TaP (tantalum phosphide) [I41md], suspended (112)-oriented film, 3.04 nm in thickness,, 28 atomic layers thick, inequivalent surfaces, Ta termination on top, current in the [1-10] direction at 300 K | PBEsol on rescaled r2SCAN geometries (remark: not checked against measurements; functionals differ widely on its moments) | ballistic conductance per width 4.44 G₀/nm | ballistic conductance per cross-sectional area 0.114 ×10¹⁵ S/m² | ratio to the bulk's ballistic conductance per area 2.10 | ratio to the bulk's conductivity (at the same constant relaxation time) 0.765
Ag solute atom at a CSL interface of Mo(110) and Ti(0001), areal solute density 1/1.05 nm⁻², commensurate 15:14 surface cells, θ = 0.4°, ε(Ti) = 1.4%, -0.6% | RPBE (remark: the same calculation in r2SCAN missed its lab check; an idealized interface, with no sites tried inside the Ti; the partner has distorted; a lower, rearranged form isn't counted; the host has moments that may be an artifact) | Rice-Wang change in the work of separation per solute atom (negative if embrittling) (solute on the Ti fracture surface) -1.63 eV
In-Ga-O in the amorphous phase (In:Ga at. ratio 2:1), O atom (bonded to 2 In and 2 Ga at 1.82 to 2.53 Å), quenched structure 6, no defects | HSE06 on r2SCAN geometries (remark: such values missed their lab check; a learned potential made the glass) | quadrupole coupling C_Q of ¹⁷O -3.16 MHz
wurtzite AlN [P63mc], C on N's site next to a vacancy of Al, net spin 1 μB at charge +3 and 0 μB at charge +2 | HISS (remark: it has rearranged away from the named sites; the same atoms are lower as another defect; an unsure charge correction; the carrier changes its orbital on the way; from an extrapolated curve; such barriers missed their lab check, and real ones can be far lower) | classical capture barrier from the configuration-coordinate curves (hole capture at charge +2) 0.02 eV
reaction NiCp(NO)* → Ni(cyclo[CCHCHCHCH])(NO)* + H* on Ni-terminated δ-Ni2Si(100) (axes b < a < c) precovered with 3.8 Cl per nm², 1.05 nm² surface supercell | harmonic transition-state theory on optB88-vdW//rev-vdW-DF2 (remark: the same calculation in rev-vdW-DF2 missed its lab check on clean surfaces' barriers; the layer rearranges into a higher form than its reference, and a lower one may exist; no saddle was found on the path; may be too fast, as any rise to the separated fragments isn't counted) | log10 of the reaction probability per collision from the gas (300 °C, if the layer doesn't block it) 0.0
product complex of the gas-phase protonolysis V(N(CH3)2)4 + CH3OH → V(N(CH3)2)3(CH3O) + HN(CH3)2, in the doublet electronic state | r2SCAN-D4//ωB97X-D3(BJ) (remark: not checked against measurements) | enthalpy at 298 K relative to the separated reactants -57.3 kJ/mol
amorphous mixed oxide of indium, gallium and zinc in the atomic proportions 1:3:2, Zn atom (bonded to 5 O; to 4 O without the defect; 3.82 Å from the defect) at an O vacancy (charge 0; the missing O was bonded to 3 Ga; nearest metals Ga at 1.6 Å, Ga at 2.5 Å, Zn at 2.6 Å, Ga at 2.6 Å and Ga at 3.3 Å) | HSE06 on r2SCAN geometries (remark: such values missed their lab check; a learned potential made the glass; the sign means little, as η is near 1) | quadrupole coupling C_Q of ⁶⁷Zn -16.6 MHz
amorphous mixed oxide of indium, gallium and zinc in the atomic proportions 2:3:1, In atom (with a share of the trapped electrons; neighbours O at 2.13, 2.15, 2.18 and 2.20 Å; nearest metal In at 2.77 Å; 2.04 Å from the defect) at an O vacancy with one H 2.6 Å away (charge -1; as H on metal; the missing O was bonded to 3 In; the metals nearest to the vacant site are In at 1.5 Å, In at 2.0 Å, In at 2.3 Å, Ga at 3.1 Å and Zn at 3.2 Å) | DFT-r2SCAN (remark: a learned potential made the glass; metals trap two of the electrons, and in HSE06 such forms are almost never as stable as charge +1) | gain of s electrons in the atom's sphere (relative to the same atom without the defect) 0.10